gas-phase ion-pair formation e⁻ + HfCl3(NEtMe) → HfCl3⁻ + NEtMe⁺ (rearranged) + e⁻ by B2GP-PLYP-D3(BJ)//ωB97X-D3(BJ) (remark: not checked against measurements) -> thermochemical threshold energy at 0 K 8.20 eV
the gas-phase dissociative ionization e⁻ + Si(O)H2 → Si(O)H⁺ (rearranged) + H + 2 e⁻ by ωB97M-V//ωB97X-D3(BJ) (remark: not checked against measurements) -> thermochemical threshold energy at 0 K 9.51 eV
gas-phase reaction As(nPr)3 → AsH(nPr)2 + propene by PBE0-D3(BJ) -> magnitude of the transition state's imaginary frequency 1045 cm-1, C-H distance in the transition state (breaking bond) 1.372 Å, As-C distance in the transition state (breaking bond) 2.634 Å, As-H distance in the transition state (forming bond) 1.782 Å
a 5-atom W cluster on bare tetragonal W2N(001), of the β-Mo2N type, unreacted with the surface by PBEsol (remark: the same calculation in r2SCAN+rVV10 missed its lab check; rests on an intact structure that is metastable against reacting with the surface; the surface is metastable, as it has a lower form) -> energy of the heaped or upright form less the flat-lying form 0.11 eV
cleavage of the Ga–N bond by H3PO4 in water for the Ga(OH)2(H2O)-NHGa(OH)2(H2O) cluster model of GaN, 3 extra explicit H2O, [etchant] = 1 M, incoming ligand coordinates to the metal first by ωB97M-V/SMD//B3LYP-D4 (remark: this method missed its lab check; includes the metal's uptake of water; the metal may hold too few waters; forms with a further bridge, which can be much lower, were left out) -> Gibbs energy of the reactant complex relative to the separated reactants (25 °C) -23.0 kJ/mol, Gibbs energy of the intermediate relative to the separated reactants (with the bond whole and a new group other than water on the metal, 25 °C) -52.5 kJ/mol, Gibbs energy of the second transition state relative to the separated reactants (Ga-N breaks and H transfer, 25 °C) 17.0 kJ/mol, Gibbs energy of the product complex relative to the separated reactants (25 °C) -54.9 kJ/mol
corundum (Al2O3), oxygen divacancy, most stable configuration of each charge state by DD-r²SCAN (remark: not checked against measurements) -> lowest principal value of the elastic dipole (positive if it expands the crystal) (charge +2, Fermi level at the valence band top) -4.5 eV, middle principal value of the elastic dipole (positive if it expands the crystal) (charge +2, Fermi level at the valence band top) 1.6 eV, highest principal value of the elastic dipole (positive if it expands the crystal) (charge +2, Fermi level at the valence band top) 16.5 eV
amorphous form of InGaZnO4, O atom (bonded to 3 In; 2.74 Å from the defect) at an O vacancy holding one H (charge -1; as H on metal; the missing O was bonded to 2 In and 1 Ga; nearest metals Ga at 2.1 Å, Ga at 2.3 Å, In at 2.6 Å, In at 2.8 Å and In at 3.5 Å) by r2SCAN (remark: such values missed their lab check; a learned potential made the glass; it may ionize in a larger cell; metals trap two of the electrons, and in HSE06 such forms are almost never as stable as charge +1) -> quadrupole coupling C_Q of ¹⁷O 5.08 MHz, field-gradient asymmetry η 0.51
electron-induced loss of a singly charged iodine cation from gas-phase TiOI2 leaving neutral TiOI and 2 free electrons by B2GP-PLYP-D3(BJ)//ωB97X-D3(BJ) (remark: not checked against measurements; includes a large, rough spin-orbit shift) -> thermochemical threshold energy at 0 K 13.57 eV